Calculated properties

Hf₂TiPd₄As₄ (hafnium titanium palladium arsenide) (No. 6) was studied in HSE06, where its theoretical band gap equals 0.00 eV.
C₄H₈N₁₀O₈ (No. 2) was studied in LDA (remark: doubtful), where its electron effective mass equals 3.78 m0.
PoCl2 (P4/mmm) (started as Pmmm) was studied in LDA, where its bulk elastic modulus equals 53 GPa.
Within r2SCAN, Mg₄Zn₃O₇ (magnesium zinc oxide) (No. 166) (ordered R-3m structure with 43% unlike-atom pairs) is found to have a crystallographic density D_x of 5.078 g/cm^3, an average nearest-neighbor distance of 2.105 Å, an a of 2.995 Å and a c-axis lattice parameter of 51.18 Å.